Computed values

Co(CO)(NO)/CoSi(100) with mixed Co/Si termination | rev-vdW-DF2 | shortest Co–Si bond length between adsorbate and surface 2.20 angstrom | shortest Co(adsorbate)–Co(surface) bond length 2.40 angstrom | shortest N–Co bond length between adsorbate and surface 1.81 angstrom | Co-C bond length of the adsorbed species 1.77 angstrom | C-O bond length of the adsorbed species 1.15 angstrom | Co-N bond length of the adsorbed species 1.79 angstrom
Co(CH3C(O)CHC(CH2)O)(acac) adsorbed on Si-terminated CoSi2(111), acac: acetylacetonate | rev-vdW-DF2 | shortest Co–Si bond length between adsorbate and surface 2.25 angstrom | shortest Co(adsorbate)–Co(surface) bond length 2.43 angstrom | shortest C–Si bond length between adsorbate and surface 2.00 angstrom | shortest O–Si bond length between adsorbate and surface 1.77 angstrom | shortest O–Co bond length between adsorbate and surface 2.07 angstrom | r_max(C–C), adsorbate-internal bonds 1.51 angstrom